DFT results

According to optB88-vdW, SrAl5Ga (P4mm) (remark: doubtful: it includes the strain energy of another functional's geometry) has an energy of mixing from SrGa6 and SrAl6 in the P4/mmm structure of -22.65 meV/atom.